Simulation summary

crystal; case; functional; remark; result
a-InGaZnO4 (cooling rate 3 K/ps); "Ga atom (bonded to 4 O; 3.71 Å from the defect) at interstitial H (charge -1; as H on metal; nearest metals Zn at 1.6 Å, Zn at 1.8 Å, Ga at 3.0 Å, Zn at 3.4 Å and Zn at 3.4 Å)"; r2SCAN; "such values missed their lab check; a learned potential made the glass; usually not the lowest form at this charge; includes a lasting rearrangement of the glass"; "quadrupole coupling C_Q of ⁷¹Ga 8.8 MHz; field-gradient asymmetry η 0.24"
amorphous Ga-Zn mixed oxide with a molar Ga-to-Zn ratio of 5:1; "Ga atom (bonded to 5 O; to 4 O without the defect; 3.53 Å from the defect) at an O vacancy holding two H (charge 0; as two H on metals; the missing O was bonded to 3 Ga; nearest metals Ga at 1.6 Å, Ga at 2.0 Å, Ga at 2.1 Å, Ga at 3.5 Å and Ga at 3.5 Å)"; r2SCAN; "such values missed their lab check; a learned potential made the glass; the sign means little, as η is near 1"; "quadrupole coupling C_Q of ⁷¹Ga 6.1 MHz; field-gradient asymmetry η 0.93"
a-Ga2O3; "Ga atom (bonded to 4 O; 3.98 Å from the defect) at an O vacancy (charge 0; the missing O was bonded to 3 Ga; nearest metals Ga at 1.5 Å, Ga at 1.7 Å, Ga at 2.2 Å, Ga at 3.3 Å and Ga at 3.5 Å)"; r2SCAN; "such values missed their lab check; a learned potential made the glass"; "quadrupole coupling C_Q of ⁷¹Ga 23.1 MHz; field-gradient asymmetry η 0.55"
amorphous In-Ga mixed oxide with a molar In-to-Ga ratio of 1:1; "Ga atom (bonded to 4 O; to 5 O without the defect; 2.25 Å from the defect) at an O vacancy (charge 0; the missing O was bonded to 2 In and 1 Ga; nearest metals In at 1.6 Å, In at 1.8 Å, Ga at 2.2 Å, Ga at 3.6 Å and Ga at 3.7 Å)"; r2SCAN; "such values missed their lab check; a learned potential made the glass"; "quadrupole coupling C_Q of ⁷¹Ga -16.1 MHz; field-gradient asymmetry η 0.42"
amorphous indium gallium zinc oxide with an atomic ratio of In:Ga:Zn = 1:2:1; Ga atom (bonded to 4 O at 1.80 to 1.85 Å) (the higher in coupling of 2 such), non-defective cell, melt-quench realization 3; LAK on r2SCAN geometries; "such values missed their lab check; a learned potential made the glass"; quadrupole coupling C_Q of ⁷¹Ga -10.0 MHz
amorphous In-Ga-Zn oxide (In:Ga:Zn = 1:3:2); "Ga atom (bonded to 4 O; 3.45 Å from the defect) at an O vacancy holding one H (charge +1; as H on metal; the missing O was bonded to 1 In, 1 Ga and 2 Zn; nearest metals Ga at 1.8 Å, Zn at 1.9 Å, In at 2.4 Å, Zn at 2.6 Å and Ga at 3.6 Å)"; HSE06 on r2SCAN geometries; "such values missed their lab check; a learned potential made the glass"; quadrupole coupling C_Q of ⁷¹Ga 20.6 MHz
amorphous indium gallium zinc oxide with an atomic ratio of In:Ga:Zn = 3:1:1; "Ga atom (bonded to 5 O; to 4 O without the defect; 3.27 Å from the defect) at an O vacancy holding one H (charge -1; as H on metal; the missing O was bonded to 2 In and 1 Zn; nearest metals Ga at 1.1 Å, Zn at 1.8 Å, Zn at 2.0 Å, In at 3.3 Å and Zn at 3.4 Å)"; HSE06 on r2SCAN geometries; "such values missed their lab check; a learned potential made the glass; it may ionize in a larger cell; metals trap two of the electrons, and in HSE06 such forms are almost never as stable as charge +1"; quadrupole coupling C_Q of ⁷¹Ga 25.5 MHz
amorphous indium gallium zinc oxide with an atomic ratio of In:Ga:Zn = 1:4:1; "Ga atom (bonded to 4 O and 1 H; to 4 O without the defect; 1.55 Å from the defect) at an O vacancy holding two H (charge +2; as one H on metal and a hydroxyl; the missing O was bonded to 1 In and 2 Ga; nearest metals Ga at 1.6 Å, Ga at 2.0 Å, In at 2.6 Å, Ga at 3.2 Å and Ga at 3.3 Å)"; HSE06 on r2SCAN geometries; "such values missed their lab check; a learned potential made the glass"; quadrupole coupling C_Q of ⁷¹Ga 16.4 MHz
amorphous indium gallium zinc oxide with an atomic ratio of In:Ga:Zn = 1:1:4; "Ga atom (bonded to 4 O; 3.06 Å from the defect) at interstitial H (charge +1; as a hydroxyl; nearest metals Ga at 2.5 Å, Zn at 2.5 Å, Zn at 2.5 Å, Zn at 2.6 Å and Zn at 2.9 Å)"; LAK on r2SCAN geometries; "such values missed their lab check; a learned potential made the glass"; quadrupole coupling C_Q of ⁷¹Ga -14.1 MHz
amorphous In-Ga-Zn oxide (In:Ga:Zn = 2:2:1); Ga atom (bonded to 5 O at 1.86 to 2.06 Å) (the 2nd highest in coupling of 3 such), defect-free, quenched sample 5; r2SCAN with semicore states; "such values missed their lab check; a learned potential made the glass"; quadrupole coupling C_Q of ⁷¹Ga -13.7 MHz